Calculated properties

When β-germanium nitride [#176] is calculated with LAK, the unit-cell parameter a is 8.119 Å and the c-axis length is 3.115 Å. In the lab, it shows a = 8.038, c = 3.074 Å (β). When pentaniobium trisilicide [#140] is calculated with r2SCAN+rVV10, the unit-cell parameter a is 6.574 Å and the c-axis length is 11.857 Å. Measurements on it find a = 6.56 Å (α, Cr5B3 type).